film of P6$_{3}$/mmc Nb$_{4}$AlC$_{3}$(0001) on Pna2$_{1}$ MgSiN$_{2}$(010)
functional: r2SCAN+rVV10
remark: this method failed a lab check: work of separation
work of separation: 2.73 J/m²

film of Fm$\bar{3}$m LiF(100) on Fm$\bar{3}$m LiI(100)
functional: r2SCAN+rVV10 with HSE06 band edges
barrier height for holes going from LiF to LiI: -4.61 eV
barrier height for electrons going from LiI to LiF: 2.28 eV

Im-3m Mo(110) on P63mc AlN(11-20)
functional: r2SCAN+rVV10 with HSE06 band edges
remark: this method failed a lab check: a barrier's change between two metals on one substrate
n-type Schottky barrier height: 2.53 eV
p-type Schottky barrier height: 3.11 eV

film of P4$_{2}$/mnm SnO$_{2}$(100) on F$\bar{4}$3m GaN(100), fit 2
functional: r2SCAN+rVV10
work of separation: 3.39 J/m²
shortest film–substrate distance: 1.82 Å
interface dipole barrier: -0.944 eV